compound  space group  theory  highest plasma frequency of any direction [eV]  difference between the highest and the lowest plasma frequency [eV]
Ni<sub>2</sub>SbTe<sub>2</sub>  P-3m1, No. 164  r²SCAN+rVV10  5.19  2.92
1T-TaS<sub>2</sub>  -  r²SCAN+rVV10  5.65  3.82